Calculated properties

Formula  System  Theory  Remark  Fermi-contact hyperfine coupling a for silicon-29 [MHz]  Anisotropic part b of the silicon-29 hyperfine interaction (where A∥ = a + 2b) [MHz]
elemental silicon  Ga-Cr pair (Ga$_{\mathrm{Si}}$–Cr$_{\mathrm{i}}$), charge 0, spin 5/2, about C3v symmetry, nucleus: Si with 4 Si at 2.32 to 2.35 Å, 4.82 Å from the atom with the most spin, mean of 3 alike  r2SCAN on HSE06 geometries  the isotropic part lacks core polarization  -6.09  -0.38
zinc-blende carborundum  Fe on the Si site (FeSi), 3C polytype, charge 0, spin 2, about C3v symmetry, nucleus: Si with 4 C at 1.88 to 1.89 Å, 3.07 Å from the atom with the most spin, mean of 3 alike  r2SCAN on HSE06 geometries  may be spin-contaminated; the isotropic part lacks core polarization  -4.05  -0.53